Simulation summary

DFT-r2SCAN run on (110)-oriented SnPtGe surface (F-43m, No. 216), 4.4 Å thick film finished: vacuum work function = 4.55 eV
DFT-r2SCAN run on (110)-oriented Y5Bi4S surface (I4/m, No. 87), 6.8 Å thick film finished: vacuum work function = 3.81 eV
DFT-PBEsol run on Ta2Ni3 (P4/nmm), (110) surface, 4.4 Å film finished: vacuum work function = 4.65 eV
HISS run on (100)-oriented V7Mo2 surface (C2/m, No. 12), 17.9 Å thick film finished: vacuum work function = 3.65 eV